## TiVSi2C4 [Pm]
DFT (PBEsol) results
speed of sound (longitudinal, polycrystalline): 8.957 km s⁻¹
aggregate shear-wave velocity VS: 4.487 km s⁻¹
θD^el: 670.4 K

## NbNiCo4 [F-43m]
PET-OMat-S (machine-learned potential) results
speed of sound (longitudinal, polycrystalline): 5.664 km s⁻¹
aggregate shear-wave velocity VS: 2.910 km s⁻¹
θD^el: 423.4 K

## V4CN [C2/m]
DFT (PBEsol) results
speed of sound (longitudinal, polycrystalline): 8.400 km s⁻¹
aggregate shear-wave velocity VS: 4.780 km s⁻¹
θD^el: 724.3 K

## MoHfTaC3 [Imm2]
DFT (PBEsol) results
speed of sound (longitudinal, polycrystalline): 6.911 km s⁻¹
aggregate shear-wave velocity VS: 4.085 km s⁻¹
θD^el: 605.2 K

## Na2InAlSeS3 [P1]
DFT (PBEsol) results
speed of sound (longitudinal, polycrystalline): 3.790 km s⁻¹
aggregate shear-wave velocity VS: 1.819 km s⁻¹
θD^el: 208.4 K

## BaSr3Li3AgAs4 [Cm]
DFT (r2SCAN) results
speed of sound (longitudinal, polycrystalline): 4.421 km s⁻¹
aggregate shear-wave velocity VS: 2.720 km s⁻¹
θD^el: 306.0 K

## Mg3Y6Al2In [Immm]
hybrid DFT (HSE06) results
speed of sound (longitudinal, polycrystalline): 5.077 km s⁻¹
aggregate shear-wave velocity VS: 3.049 km s⁻¹
θD^el: 341.6 K

## Cs2KRhH6 [Fm-3m]
MACE-MPA-0 (machine-learned potential) results
speed of sound (longitudinal, polycrystalline): 3.390 km s⁻¹
aggregate shear-wave velocity VS: 1.767 km s⁻¹
θD^el: 228.0 K

## ScNb5 [Cmmm]
DFT (PBEsol) results
speed of sound (longitudinal, polycrystalline): 4.803 km s⁻¹
aggregate shear-wave velocity VS: 1.806 km s⁻¹
θD^el: 232.4 K

## Cu3ScIn2O6 [C2/m]
DFT (PBEsol) results
remark: doubtful: it relaxed to a cell whose proportions differ from the given one's by over 8%
speed of sound (longitudinal, polycrystalline): 5.668 km s⁻¹
aggregate shear-wave velocity VS: 2.528 km s⁻¹
θD^el: 357.8 K

## Cr2InGaO6 [Pm]
DFT (PBEsol) results
speed of sound (longitudinal, polycrystalline): 6.569 km s⁻¹
aggregate shear-wave velocity VS: 3.169 km s⁻¹
θD^el: 480.7 K

## zinc blende MgSe
DFT (PBEsol) results
speed of sound (longitudinal, polycrystalline): 4.561 km s⁻¹
aggregate shear-wave velocity VS: 2.146 km s⁻¹
θD^el: 242.3 K

## BaSrAl4S4Se4 [C222]
DFT (PBEsol) results
speed of sound (longitudinal, polycrystalline): 4.172 km s⁻¹
aggregate shear-wave velocity VS: 2.389 km s⁻¹
θD^el: 268.4 K

## Ba2Au2Zn [Immm]
DFT (PBEsol) results
speed of sound (longitudinal, polycrystalline): 2.621 km s⁻¹
aggregate shear-wave velocity VS: 1.299 km s⁻¹
θD^el: 142.5 K

## Ag5AuO4 [C2/m]
DFT (PBEsol) results
speed of sound (longitudinal, polycrystalline): 2.761 km s⁻¹
aggregate shear-wave velocity VS: 1.092 km s⁻¹
θD^el: 146.2 K

## ZnScInSSe3 [P1]
DFT (PBEsol) results
speed of sound (longitudinal, polycrystalline): 3.162 km s⁻¹
aggregate shear-wave velocity VS: 1.631 km s⁻¹
θD^el: 183.8 K

## InGa4As4P [Imm2]
DFT (PBEsol) results
speed of sound (longitudinal, polycrystalline): 4.845 km s⁻¹
aggregate shear-wave velocity VS: 2.773 km s⁻¹
θD^el: 321.9 K

## CrFe4Pt [F-43m]
PET-OMat-S (machine-learned potential) results
speed of sound (longitudinal, polycrystalline): 5.067 km s⁻¹
aggregate shear-wave velocity VS: 2.963 km s⁻¹
θD^el: 421.8 K

## cubic RuTe2, at 3 GPa
PET-OMAD-S (machine-learned potential) results
speed of sound (longitudinal, polycrystalline): 5.008 km s⁻¹
aggregate shear-wave velocity VS: 2.866 km s⁻¹
θD^el: 342.2 K

## Nb3Bi [Pm-3n]
PET-OMAD-S (machine-learned potential) results
speed of sound (longitudinal, polycrystalline): 4.772 km s⁻¹
aggregate shear-wave velocity VS: 2.450 km s⁻¹
θD^el: 307.6 K

## In4Br3Cl [Cm]
DFT (PBEsol) results
speed of sound (longitudinal, polycrystalline): 2.545 km s⁻¹
aggregate shear-wave velocity VS: 1.333 km s⁻¹
θD^el: 143.4 K

## La4O [Pm-3m]
MACE-MPA-0 (machine-learned potential) results
speed of sound (longitudinal, polycrystalline): 3.610 km s⁻¹
aggregate shear-wave velocity VS: 2.124 km s⁻¹
θD^el: 230.0 K

## Ti2IrPtGe2 [P-4m2]
DFT (r2SCAN) results
speed of sound (longitudinal, polycrystalline): 4.905 km s⁻¹
aggregate shear-wave velocity VS: 2.263 km s⁻¹
θD^el: 292.5 K

## ZrRuNiMg [F-43m]
MACE-MPA-0 (machine-learned potential) results
speed of sound (longitudinal, polycrystalline): 5.296 km s⁻¹
aggregate shear-wave velocity VS: 2.675 km s⁻¹
θD^el: 355.4 K

## HgMg3Te3Se [R3m]
DFT (PBEsol) results
speed of sound (longitudinal, polycrystalline): 3.372 km s⁻¹
aggregate shear-wave velocity VS: 1.619 km s⁻¹
θD^el: 171.2 K

## VTiSiGe3 [C2]
DFT (PBEsol) results
speed of sound (longitudinal, polycrystalline): 6.552 km s⁻¹
aggregate shear-wave velocity VS: 3.993 km s⁻¹
θD^el: 539.8 K

## NaLi2AgSr2S4 [Cm]
DFT (PBEsol) results
speed of sound (longitudinal, polycrystalline): 4.884 km s⁻¹
aggregate shear-wave velocity VS: 2.740 km s⁻¹
θD^el: 327.1 K

## Ta3AgAu2 [C2/m]
DFT (r2SCAN) results
speed of sound (longitudinal, polycrystalline): 4.223 km s⁻¹
aggregate shear-wave velocity VS: 2.116 km s⁻¹
θD^el: 273.4 K

## ZrTiZn4 [Pmmm]
DFT (PBEsol) results
speed of sound (longitudinal, polycrystalline): 5.289 km s⁻¹
aggregate shear-wave velocity VS: 3.006 km s⁻¹
θD^el: 398.2 K

## Ca4TaSbN6 [C2]
HSEsol+SOC results
speed of sound (longitudinal, polycrystalline): 6.205 km s⁻¹
aggregate shear-wave velocity VS: 3.210 km s⁻¹
θD^el: 431.1 K

## Mg2SnSiO6 [R3]
DFT (LDA) results
speed of sound (longitudinal, polycrystalline): 7.993 km s⁻¹
aggregate shear-wave velocity VS: 4.550 km s⁻¹
θD^el: 705.7 K

## Mo3Rh [Pm-3n]
SevenNet-0 (machine-learned potential) results
speed of sound (longitudinal, polycrystalline): 5.992 km s⁻¹
aggregate shear-wave velocity VS: 2.615 km s⁻¹
θD^el: 352.5 K